- B on the Si site at the Σ11 (113)[1-10] symmetric tilt grain boundary in fluorite NiSi2, one solute per 0.72 nm² of GB, occupying the most loosely packed Si site: r²SCAN (remark: not checked against measurements; the solute relaxes over 1 Å off that site) segregation energy from a substitutional site in bulk NiSi2 (negative if bound) -1.05 eV